DFT results

r²SCAN+rVV10 run on Ga4 Ge1 Sb2 Se1 (I-42m, #121) (remark: the crystal is unstable) finished: exothermicity of the reaction with Mg(s) = 1.80 eV per Mg atom
r²SCAN run on Mg1 Rh2 W1 (P4/mmm, #123) (remark: the crystal is unstable) finished: exothermicity of the reaction with Mg(s) = 1.05 eV per Mg atom
r²SCAN run on Al3 Hf2 Ni1 (R-3m, #166) finished: exothermicity of the reaction with Mg(s) = 0.00 eV per Mg atom, relative mass increase Δm/m0 for the first Mg uptake step = 0.0 %
r²SCAN run on SrMgAg2 (P63/mmc) finished: exothermicity of the reaction with Mg(s) = 0.16 eV per Mg atom, relative mass increase Δm/m0 for the first Mg uptake step = 22.3 %
r²SCAN run on Fe1 Sc2 Si2 (C2/m, #12) finished: exothermicity of the reaction with Mg(s) = 0.00 eV per Mg atom, relative mass increase Δm/m0 for the first Mg uptake step = 0.0 %
r²SCAN run on O1 Sc3 Sn1 (Pm-3m, #221) (remark: the crystal is unstable) finished: exothermicity of the reaction with Mg(s) = 1.52 eV per Mg atom
r²SCAN run on Ni8 P2 Si1 (P-3, #147) (remark: the crystal is unstable) finished: exothermicity of the reaction with Mg(s) = 1.31 eV per Mg atom
r²SCAN run on Ba1 Mg5 Sb4 (P-3m1, #164) finished: exothermicity of the reaction with Mg(s) = 0.00 eV per Mg atom, relative mass increase Δm/m0 for the first Mg uptake step = 0.0 %